First-principles data

1. TcCuAl2 (space group P4/mmm, no. 123): DFT (r2SCAN) shear modulus 107 GPa, Young's modulus 267 GPa
2. Na3BN2 (space group P2_1/c, no. 14): DFT (r2SCAN) shear modulus 25 GPa, Young's modulus 66 GPa